DFT-PBEsol run on C diffusion along the Σ3 (110) twist grain boundary in bcc Mo (remark: the same calculation in r2SCAN missed its lab check) finished: energy change on segregation from the lowest-energy site in bulk Mo (negative if energetically favourable) = -1.25 eV